Calculated properties

At the PBEsol level, orthorhombic ordered Mo₀.₅W₀.₅Co₄Pt (Pmn2₁, #31) (superlattice, 2/2 stacking) shows a formation energy of -0.05 eV/atom.

According to vdW-DF3-opt2, fluorite-type purple gold has a formation energy of -0.45 eV/atom. Measurements on it find a formation enthalpy of -30.2 kcal/mol (298 K).

According to SevenNet-0 (machine-learned potential), orthorhombic Mo₄Rh₂CoNi (Pmm2, #25) (superlattice, 1/1 stacking) has a formation energy of -0.16 eV/atom.

According to PBEsol, tetragonal YScAu₂Cd₂ (P4/mmm, #123) (superlattice, 1/1 stacking) has a formation energy of -0.56 eV/atom.

At the BEEF-vdW level, trigonal ZrVTe₄ (P-3m1, #164) (superlattice, 2/2 stacking) shows a formation energy of -0.56 eV/atom.

At the r²SCAN level, orthorhombic Zr₂PdPtCu₂In₂ (Pmmm, #47) (superlattice, 2/2 stacking) shows a formation energy of -0.57 eV/atom.

At the r²SCAN level, monoclinic MgCu₂SnSe₂S₂ (P2, #3) (superlattice, 1/1 stacking) shows a formation energy of -0.67 eV/atom.

At the HSE06 level, chalcopyrite ZnGeAs2 (I-42d) shows a formation energy of -0.25 eV/atom. Experiment gives it a formation enthalpy of -73.2 kJ/mol.

At the r²SCAN level, orthorhombic ordered Pd₂AgZn₀.₅Hg₀.₅ (Pmma, #51) (superlattice, 2/2 stacking) shows a formation energy of -0.26 eV/atom.

At the r²SCAN level, CuScS2 (I-42d) shows a formation energy of -1.35 eV/atom.

At the PET-OMAD-S (machine-learned potential) level, orthorhombic Cu2GeSe3 (Imm2) shows a formation energy of -0.23 eV/atom. When Cu2GeSe3 (Imm2) is measured, the formation enthalpy is -174.5 kJ/mol (298 K, EMF).

According to PET-OMAD-S (machine-learned potential), CuAl2Ru2 (P4/m) (1 + 1 superlattice) has a formation energy of -0.39 eV/atom.

At the OFR2 level, trigonal ordered Zr₀.₅Ti₀.₅MoMgC (P3m1, #156) (superlattice, 1/1 stacking) (remark: doubtful: it includes the strain energy of another functional's geometry) shows a formation energy of -0.29 eV/atom.

At the LDA level, monoclinic Ba₃STeSe (P2/c, #13) (superlattice, 2/2 stacking) (remark: doubtful: it includes the strain energy of another functional's geometry) shows a formation energy of -2.00 eV/atom.

At the r2SCAN+D3(BJ) level, monoclinic CuAuS₂F₂ (P2/c, #13) (superlattice, 2/2 stacking) shows a formation energy of -0.72 eV/atom.

According to PBEsol, CsRhS2 (R-3m) has a formation energy of -0.80 eV/atom.

According to MACE-MPA-0 (machine-learned potential), tetragonal Zr₄Ni (I4/m, #87) has a formation energy of -0.14 eV/atom.

According to SCAN, trigonal YCu₃P₂ (P-3m1, #164) (remark: doubtful: it includes the strain energy of another functional's geometry) has a formation energy of -0.65 eV/atom.

At the vdW-DF-cx level, tetragonal MnCu₄ZnAl₂ (P4/mmm, #123) (remark: doubtful: it includes the strain energy of another functional's geometry) shows a formation energy of -0.16 eV/atom.

According to r²SCAN, tetragonal Nb₂Ni₃ (P4/nmm, #129) has a formation energy of -0.20 eV/atom.

According to LDA, orthorhombic Nb₅V₅Pd₂ (Pmmm, #47) (superlattice, 1/1 stacking) (remark: doubtful: it includes the strain energy of another functional's geometry) has a formation energy of 0.01 eV/atom.

At the SevenNet-0 (machine-learned potential) level, cubic HfPtNi₄ (F-43m, #216) shows a formation energy of -0.56 eV/atom.

At the r2SCAN+SOC level, rhombohedral Ta₄Nb₂Mo₃W₃ (R-3m, #166) (superlattice, 2/2 stacking) (remark: doubtful: it includes the strain energy of another functional's geometry) shows a formation energy of 0.04 eV/atom.

According to r²SCAN, HfZrSiGeSe8 (P2) (2 + 2 superlattice) has a formation energy of -0.75 eV/atom.

At the PET-MAD-S 1.6 (machine-learned potential) level, monoclinic CaMgNbN₃ (C2, #5) shows a formation energy of -1.28 eV/atom.

At the PET-MAD-S 1.6 (machine-learned potential) level, orthorhombic La₂Y₂GePTe₂ (Cmmm, #65) (superlattice, 3/3 stacking) shows a formation energy of -1.53 eV/atom.

According to AM05, cubic TaMo₃ (Fm-3m, #225) (remark: doubtful: it includes the strain energy of another functional's geometry) has a formation energy of -0.11 eV/atom.

At the r²SCAN level, monoclinic Cd₂C₃ (C2/m, #12) shows a formation energy of 0.77 eV/atom.

At the PET-OMat-S (machine-learned potential) level, Pd4Al3Ga3 (P2/m) (1 + 1 superlattice) shows a formation energy of -0.64 eV/atom.

According to HSE06, rhombohedral Hf₂CTe (R3m, #160) has a formation energy of -0.96 eV/atom.

At the r²SCAN level, rhombohedral ordered PbSe₀.₅S₀.₅ (R-3m, #166) (superlattice, 1/1 stacking) shows a formation energy of -0.68 eV/atom.

According to PBEsol, orthorhombic TaTiNb₄Mo₆ (Cmmm, #65) (superlattice, 1/1 stacking) has a formation energy of -0.13 eV/atom.